Al$_{3}$NP$_{2}$ [Imm2], $\mathrm{Zn_{Al}}$ center (next to 2 N), 1-in-27 replacement by LDA (remark: doubtful: it includes the strain energy of another functional's geometry) → substitution energy 1.41 eV
AuBiAs [P213], neutral Bi interstitial, 24-atom cell, from the pure elements by OFR2 (remark: doubtful: it includes the strain energy of another functional's geometry) → defect formation energy 2.21 eV
cabriite (Pd$_{2}$CuSn) by r²SCAN+rVV10 → volume 15.2 Å³ per atom
Mn23C6 [Fm-3m], Cu substituting for Mn (12-fold site), 1 in 23 by MACE-MPA-0 (machine-learned potential) → substitution energy 1.00 eV
LiMnO$_{2}$ (lithium manganese dioxide) [Fddd], $\mathrm{Ag_{Li}}$ center, 1-in-8 replacement by GGA-PBEsol → substitution energy 4.74 eV
intermetallic PdAu [C2/m] by r²SCAN+SOC → density of states within about 0.4 eV of the Fermi level 0.816 states/eV per atom
beryllium lanthanum aluminum sulfide (BeLa$_{3}$AlS$_{7}$) [P6$_{3}$], $\mathrm{Bi_{S}}$ center (site 1 of 3), 1-in-28 replacement by r²SCAN+rVV10 → substitution energy 4.86 eV
Ba3Y4O9 [R3], K substituting for Y (site 2 of 4), 1 in 8 by DD-RSH-CAM → calculated gap between filled and empty levels 1.666 eV, net spin moment of the cell 2 μB, largest spin moment on one atom 0.826 μB
Nb2Mo2S3Se5 [P3m1] by r²SCAN+rVV10 → lattice constant a 3.337 Å, lattice constant c 25.46 Å
barium tungsten nitride (BaWN$_{3}$) [C2/m], (110) facet, 14.9 Å thick film by HSE06 → surface energy 0.59 J/m²
vanadium gallium carbide (V$_{2}$GaC) [R3m], (11$\bar{2}$0) facet, 4.3 Å thick film by r²SCAN (remark: doubtful: it includes the strain energy of another functional's geometry) → surface energy 2.55 J/m²
MnFe2Ga [Fm-3m], (110) surface, 7.9 Å film by HSE06 (remark: not the ground state; doubtful: it includes the strain energy of another functional's geometry) → surface energy 1.06 J/m²
cesium silver copper oxide (Cs$_{2}$AgCuO$_{4}$) [Amm2], (010) facet, 5.2 Å thick film by HSE06 → calculated smallest direct gap 3.196 eV
Zr7C3N4 [Cm], neutral C vacancy (site 1 of 3), 42-atom cell, from the pure elements by GGA-PBEsol → defect formation energy 1.35 eV
Mg$_{3}$Cd$_{5}$S$_{6}$Se$_{2}$ [Cm], $\mathrm{V_{S}}$ (q = 0) center (site 6 of 6), 32-site supercell by r²SCAN → mean outward shift of the defect site's first shell of neighbours -0.160 Å, largest shift of a host atom 0.634 Å
scandium palladium aluminum silicide (Sc$_{3}$Pd$_{2}$Al$_{3}$Si) [P31m], $\mathrm{Au_{Pd}}$ center, 1-in-12 replacement by OFR2 → density of states within about 0.4 eV of the Fermi level 0.477 states/eV per atom